Task: estimate the ωB97M-V/SMD//B3LYP-D4 with no outer waters result for the aqueous equilibrium [CuI(H2O)4]⁺ + I⁻ ⇌ [CuI2(H2O)3] + H2O (remark: this method missed its lab check; the method's mean absolute error on like measurements is 9.3 log units).
Answer: log10 of the stability constant at 25 °C 5.1 and standard reaction Gibbs energy at 25 °C -28.9 kJ mol⁻¹

Task: estimate the r²SCAN ΔSCF result for a Ga atom (with a share of the trapped electrons; neighbours O at 1.93, 1.93 and 1.94 Å; nearest metal Zn at 2.47 Å; 1.46 Å from the defect) at an O vacancy (charge 0; the missing O was bonded to 2 Ga and 1 Zn; nearest metals Zn at 1.3 Å, Ga at 1.5 Å, Ga at 2.9 Å, Ga at 3.2 Å and Ga at 3.3 Å) in non-crystalline In–Ga–Zn oxide with [In]:[Ga]:[Zn] = 1:4:1 (remark: not checked against measurements; a learned potential made the glass).
Answer: Ga 2p core-level shift (CLS) from the mean Ga binding energy in the pristine film -0.14 eV

Task: estimate the LC-ωPBE-D3(BJ)/SMD//B3LYP-D4 result for the cleavage of the Si-N bond in Si(OH)F2-NHSiH3 (Si3N4 cluster model) by aqueous F⁻ in the presence of NH4⁺ (1 M pre-complexed etchant, +3 explicit H2O, associative route) (remark: this method missed its lab check; ωB97M-V's Si-N barriers are far below those from measured etch rates).
Answer: effective activation Gibbs energy at 25 °C (maximum rise above the lowest preceding minimum, reactants included) 43.6 kJ mol⁻¹ and common logarithm of the transition-state theory (TST) rate per bond per second with 1 molar pre-associated etchant at 25 °C 5.1

Q: What does r²SCAN on HSE06 geometries give for the V(N)–Ga(Al) complex in wurtzite AlN (space group P63mc) (charge -2, spin 1/2, about Cs symmetry, nucleus: N with 4 Al at 1.86 to 1.94 Å, 3.55 Å from the atom with the most spin, mean of 2 alike)?
A: The e²Qq/h (¹⁴N) is -0.21 MHz and the spin density integrated over the atom's Voronoi cell is 0.057 electrons.

Task: estimate the r2SCAN result for an In atom (bonded to 6 O at 2.08 to 2.40 Å) in non-crystalline In–Ga–Zn oxide with [In]:[Ga]:[Zn] = 3:2:1 (quenched sample no. 7, free of defects) (remark: such values missed their lab check, which had only other elements; a learned potential made the glass).
Answer: ¹¹⁵In quadrupole coupling C_Q (eQV_zz/h) -232 MHz and quadrupolar asymmetry parameter ηQ 0.43

Q: What does DD-r²SCAN give for C on O's site next to interstitial H in alpha-Al2O3 (space group R-3c) (net spin 1 μB at charge +2 and 0 μB at charge +1, in a metastable form at charge +2) (remark: one charge is never the lowest (negative U))?
A: The ΔQ (+2/+1) is 1.86 amu^½ Å and the largest single-atom relaxation between charge states +2 and +1 is 0.47 Å.

Q: What does harmonic transition-state theory on RPBE//rev-vdW-DF2 give for the ScSi(010) surface reaction cyclo[CH(SiI)CHCHCHCH](ad) → cyclo[CH(Si)CHCHCHCH](ad) + I(ad) (Sc/Si-terminated, axis convention c < a < b)?
A: The log10 of the forward rate coefficient in s⁻¹ at 200 °C is 9.8, the log10 of the forward rate coefficient in s⁻¹ at 300 °C is 10.2, the log10 of the forward rate coefficient in s⁻¹ at 400 °C is 10.5 and the log10(k_rev/s⁻¹) at 300 °C, per site at unit coverages is -1.0.

Task: estimate the transition-state theory on HSE06-D3(BJ)//r²SCAN+rVV10 result for the reaction O-Cr(acac)2* + H2O → O-Cr(OH)(acac)* + Hacac (co-reactant's ligand exchange; following O-H* + Cr(acac)3 → O-Cr(acac)2* + Hacac; the grafted Cr is bonded to one O and one OH of the surface) on α-cristobalite SiO2(101) with 4.9 single Si-OH groups per nm² (periodic surface cell, 1.63 nm²) (remark: r2SCAN+rVV10 missed its lab check on barriers; a lower path may exist; the products lie above the transition state; the saddle may be that of another motion).
Answer: common logarithm of the rate constant in s⁻¹ for the adsorbed reactant to cross the barrier at 300 °C 2.6 and common logarithm of the rate constant in s⁻¹ for the adsorbed reactant to cross the barrier at 400 °C 4.1

Task: estimate the HISS result for Ti on In's site next to a vacancy of In in bixbyite In2O3 (space group Ia-3) (on the In site with 6 O neighbours at a mean 2.18 Å and the In site with 6 O neighbours at a mean 2.19 Å, net spin 2 μB at charge +2 and 1 μB at charge +1) (remark: the same atoms are lower as another defect; the host also self-traps holes; such barriers missed their lab check, and real ones can be far lower).
Answer: ΔEb for hole capture, q = +1 (classical, from potential energy curves along the configuration coordinate) 0.00 eV and activation barrier for capture of a hole at charge +1, Marcus model 0.00 eV

Q: What does HSE06 on r²SCAN geometries give for an In atom (bonded to 6 O; 2.59 Å from the defect) at interstitial H (charge -1; as a hydroxyl; nearest metals In at 2.6 Å, In at 2.6 Å, In at 2.6 Å, Ga at 2.7 Å and Zn at 2.9 Å) in non-crystalline In–Ga–Zn oxide with [In]:[Ga]:[Zn] = 5:1:6 (remark: such values missed their lab check, which had only other elements; a learned potential made the glass; it may ionize in a larger cell; metals trap two of the electrons, and in HSE06 such forms are almost never as stable as charge +1; includes a lasting rearrangement of the glass)?
A: The ¹¹⁵In quadrupole coupling C_Q (eQV_zz/h) is 133 MHz.

Q: What does HSE06 give for Pd(Al) in monoclinic ordered Ga0.125Al0.875N (space group Cm) (ordered alloy, Wyckoff position 2a, coordinated by 4 N at an average distance of 1.90 Å, chemical potentials referenced to the elemental phases) (remark: a hybrid suits this metal reservoir poorly; not checked against measurements)?
A: The defect formation energy at mid-gap is 7.04 eV, the favored charge state for the Fermi level at the gap center is -1 e, the E_form at the VBM (q = +2) is 6.14 eV, the E_form at the VBM (q = +1) is 6.25 eV, the E_form at the VBM (q = 0) is 7.25 eV and the E_form at the VBM (q = -1) is 9.65 eV.

Q: What does r2SCAN give for heavily Al-doped diamond (Fd-3m, doping concentration 5.5 × 10²¹ cm⁻³, 3.12% of C lattice sites) (periodically repeated neutral impurity with -43m point symmetry, at the pure host's r2SCAN lattice constants) (remark: not checked against measurements)?
A: The average bond length around Al is 1.776 Å, the Al off-centering distance is 0.00 Å and the ⟨dNN⟩ of the replaced atom in the pure host is 1.541 Å.

Task: estimate the optB88-vdW//rev-vdW-DF2 result for the decomposition of HCOOH* into COOH* and H* over Rh(111) with MeCp preadsorbed at 1.9 × 10¹⁴ cm⁻² (cell cross-section 1.57 nm^2) (remark: the same calculation in rev-vdW-DF2 missed its lab check on clean surfaces' barriers; the clean surface's cell may differ in width; the clean surface's value is doubtful).
Answer: coverage-induced shift of the transition-state energy from its clean-surface value, both relative to the gas phase 0.00 eV

Task: estimate the HSEsol result for F on O's site next to Zn on Ga's site in beta-Ga2O3 (space group C2/m) (in its lowest form at each charge) (remark: not checked against measurements).
Answer: relaxation volume ΔV_rel of the 0 charge state 2.8 Å3, rate of change of formation energy with (001) in-plane biaxial tensile strain at charge 0 -47 meV/% and slope of defect formation energy vs. axial tensile strain, uniaxial stress in the [100] direction, q = 0 -2 meV/%

Task: estimate the r²SCAN+rVV10 with HSE06 band edges result for Be(Mo) in 2H-MoTe2 (using elemental reference phases for the atomic chemical potentials) (remark: not converged with the cell's size; not checked against measurements).
Answer: defect formation energy at mid-gap 3.03 eV and favored charge state for the Fermi level at the gap center 0.00 e

Task: estimate the DD-PBE0 on HSE06 geometries result for Co on Ti's site in anatase TiO2 (space group I41/amd) (charge -1, spin 2, about Cs symmetry, nucleus: Ti with 6 O at 1.87 to 2.00 Å, 3.78 Å from the atom with the most spin) (remark: hardly checked against measurements for such a metal).
Answer: ⁴⁷Ti Fermi contact term a_iso -0.94 MHz and dipolar hyperfine constant T for ⁴⁷Ti (A∥ = a_iso + 2T) -0.24 MHz

Task: estimate the r2SCAN result for an extra Y atom in organosilicate glass (SiCOH) with CH2 as a quarter of its bridges (charge +1, Fermi level at mid-gap, mean over cells' lowest sites) (remark: not checked against measurements; the glass is a bond-switching model).
Answer: incorporation energy with respect to bulk Y -0.49 eV and solution energy relative to an isolated Y atom -4.60 eV

Q: What does rev-vdW-DF2 with HSE06 band edges give for I(As) in CuAu-ordered Ga0.5Al0.5As (ordered alloy, chemical potentials referenced to the elemental phases) (remark: not checked against measurements)?
A: The defect formation energy at mid-gap is 1.88 eV and the favored charge state for the Fermi level at the gap center is 2 e.

Q: What does HSE06 give for Ti(i) in α-Ge (at the measured lattice, charge +1, spin 3/2, about Td symmetry, nucleus: Ti with 10 Ge at 2.57 to 2.88 Å, part of the defect and with the most spin)?
A: The spin density integrated over the atom's Voronoi cell is 1.886 electrons, the integrated s spin density inside the atomic PAW sphere is 0.015 electrons, the PAW-sphere p spin population of the atom is 0.017 electrons and the integrated d spin density inside the atomic PAW sphere is 1.569 electrons.

Task: estimate the PBEsol on r²SCAN geometries result for Pt(i) in cubic HfC (space group Fm-3m) (remark: not checked against measurements; it pushes an atom of C off its site).
Answer: E_sol(Pt) vs. bulk Pt 6.90 eV

Task: estimate the r2SCAN result for an O atom (bonded to 4 Zn; 3.24 Å from the defect) at an O vacancy holding one H (charge +1; as H on metal; the missing O was bonded to 1 In and 3 Zn; nearest metals In at 1.8 Å, Zn at 2.1 Å, Zn at 2.3 Å, Zn at 3.1 Å and Zn at 3.3 Å) in In-Zn-O in the amorphous phase (In:Zn at. ratio 1:1) (remark: not checked against measurements; a learned potential made the glass; includes a lasting rearrangement of the glass; without the cell's charged background, about 0.2 eV higher per unit of positive charge; with the core hole its sign may differ).
Answer: initial-state chemical shift of the O 1s binding energy from its mean in the defect-free film 0.00 eV and O 1s binding energy shift in the initial-state approximation, relative to the same atom without the defect 0.07 eV

Task: estimate the r²SCAN+rVV10 on rescaled rev-vdW-DF2 geometries result for inward diffusion of F at the Mo(111) surface (1.9 F atoms/nm², from its most stable site on the surface to that up to 2.15 Å deep) (remark: not checked against measurements).
Answer: overall barrier height excluding zero-point energy 6.02 eV

Q: What does DD-PBE0 on HSE06 geometries give for Cl on O's site next to Ta on Zr's site in monoclinic ZrO2 (space group P21/c) (charge 0, spin 1, on the O site with 3 Zr at a mean 2.09 Å, about C1 symmetry, nucleus: Ta with 6 O at 2.10 to 2.22 Å and 1 Cl at 2.36 Å, part of the defect and with the most spin) (remark: transition-metal guests' couplings missed their lab check; the orbital term is left out, and may be large; the isotropic part lacks core polarization)?
A: The A_dip(¹⁸¹Ta) (A∥ = A_iso + 2A_dip) is 19.2 MHz.

Q: What does r²SCAN + transition-state theory give for V_O defect in amorphous In-Ga-Zn oxide, In/Ga/Zn = 1/3/6 (simulation cell of 154 atoms, sample ID 5) (remark: a learned potential made the glass; not checked against measurements)?
A: The base-10 logarithm of the diffusivity prefactor D0 in cm²/s in the +2 charge state, 100–400 °C is -1.0.